When Al(CH₃O)I₂(a) → AlI₂(a) + CH₃O(a) at the Al-terminated Al₃Ta(110) surface is calculated with rev-vdW-DF2 (remark: this method missed its lab check; a stray imaginary mode, so a lower structure may lie near), the energy barrier for the surface reaction from the adsorbed initial state is 0.91 eV and the transition-state energy referenced to the vapor-phase reactant is -2.17 eV. When the gas-phase reaction PdMe2(cod) → PdMe2 + cod (cod: 1,5-cyclooctadiene) is calculated with a collision-limit estimate on PBE0-D3(BJ) (remark: not checked against measurements), the upper-limit estimate of log10(k∞ / s⁻¹) at T = 200 °C is 2.4, the upper-limit estimate of log10(k∞ / s⁻¹) at T = 300 °C is 5.4 and the upper-limit estimate of log10(k∞ / s⁻¹) at T = 400 °C is 7.4.